Q: What does r2SCAN+rVV10 give for Bi2Sn4Se7 (space group C2/m)?
A: The net spin moment is 0.00 μB/atom.

Q: What does DFT (r2SCAN) give for Dy4GaS2(011) (space group Cmcm, orthorhombic)?
A: The surface formation energy is 1.04 J m-2.